r2SCAN+rVV10 predicts that SF6 adsorbed on bare Ir(111) (coverage 0.98 per nm², intact) (remark: at best metastable, as a reacted form is lower in r2SCAN+rVV10) has a shortest non-bonded adsorbate F to surface Ir distance of 3.23 Å and a maximum adsorption-induced S–F bond length change of 0.005 Å.